First-principles data

Task: estimate the DFT-r2SCAN result for Tm$_8$CoIn$_3$ in #186.
Answer: bulk modulus 60 GPa

Task: estimate the r2SCAN+rVV10 result for Sr$_4$SbBr$_5$ in #71.
Answer: electron effective mass along the a axis 0.24 m_0, effective electron mass in the b direction 0.41 m_0 and electron effective mass along c 2.9 m_0

Task: estimate the DFT-r2SCAN result for Ca$_3$CrTa$_3$N$_8$ in #166.
Answer: bulk modulus 185 GPa

Q: What does DFT-r2SCAN give for FeGeO in #38?
A: The mean atomic volume is 13 Å³/atom.

Q: What does r2SCAN+U+rVV10 give for NaNiAl$_3$Cl$_{12}$ in #14?
A: The distance between the nearest aluminum and chlorine atoms is 2.12 Å, the distance between the nearest nickel and chlorine atoms is 2.40 Å and the distance between the nearest sodium and chlorine atoms is 2.78 Å.

Task: estimate the r2SCAN+rVV10 result for Y6GeTe3S2 in C2/m.
Answer: real part of the dielectric constant at a wavelength of 633 nm 2.7 and Im(ε) at 633 nm 8.4

Q: What does DFT-r2SCAN give for Pt$_4$CuZnAl$_2$ in #166?
A: The mean Bader basin volume V$_{Bader}$ of Pt is 20.6 Å^3, the mean Bader basin volume V$_{Bader}$ of Cu is 10.1 Å^3, the mean Bader basin volume V$_{Bader}$ of Zn is 9.7 Å^3 and the mean Bader basin volume V$_{Bader}$ of Al is 4.9 Å^3.

Task: estimate the r2SCAN + spin-orbit coupling result for NiRhAu2 in P4mm.
Answer: MAE/V 1.12 MJ/m³, anisotropy energy E$_{ani}$ 0.21 meV per magnetic atom, μ₀H_K 8.0 T, hardness parameter κ 3.38, BH_max limit 25 kJ/m³ and spin-only magnetisation 0.35 T

Q: What does DFT-r2SCAN give for ScNiB$_4$ in #55 (remark: metallic, and in good metals electrons carry most of the heat)?
A: The K/μ is 1.42, the longitudinal wave speed c$_L$ is 9.58 km s⁻¹, the shear sound velocity is 5.77 km s⁻¹, the Debye sound velocity v$_D$ is 6.38 km s⁻¹, the T$_D$ is 923 K and the amorphous limit of the lattice thermal conductivity is 2.8 W/(m·K).

Q: What does DFT-r2SCAN give for Zr$_2$ON$_2$ in #5?
A: The mean atomic volume is 13 Å³/atom.

Q: What does DFT-r2SCAN give for Pd$_4$Cu$_5$Ge in #2?
A: The ρλ product along the least favorable axis is 19.4 ×10⁻¹⁶ Ω m².

Q: What does DFT-r2SCAN give for Ni$_7$SiAs$_2$P$_2$ in #139?
A: The computed E$_g$ is 0.0 eV.

Q: What does DFT-r2SCAN give for ErPdGe in #44?
A: The Er 5d partial density of states at the Fermi level per eV per Er atom is 0.40, the Pd 4d partial density of states at the Fermi level per eV per Pd atom is 0.20, the Ge 4s partial density of states at the Fermi level per eV per Ge atom is 0.015 and the Ge 4p partial density of states at the Fermi level per eV per Ge atom is 0.37.

Q: What does r2SCAN+rVV10 give for C$_{10}$H$_{10}$Br$_4$Cl$_2$CuN$_2$ in #15?
A: The N 2p electron count per atom (filled states) is 3.0, the nitrogen 2p band centre (filled states only, valence band top at zero) is -7.07 eV, the H 1s electron count per atom (filled states) is 0.6, the hydrogen 1s band centre (filled states only, valence band top at zero) is -6.80 eV, the Cu 3d electron count per atom (filled states) is 9.4 and the copper 3d band centre (filled states only, valence band top at zero) is -1.93 eV.

Q: What does DFT-r2SCAN give for NaPrP$_2$S$_6$ in #14?
A: The hole effective mass m$_h$* at 11° from the (001) normal is 1.9 m_0, the hole eff. mass (11° from a) is 2.5 m_0 and the m$_h$* along b is 3.7 m_0.

Q: What does DFT-r2SCAN give for Ba2PtIn3 in Cm?
A: The In 5p electron count per atom (filled states) is 2.4 and the occupied In 5p band center relative to the Fermi level is -2.15 eV.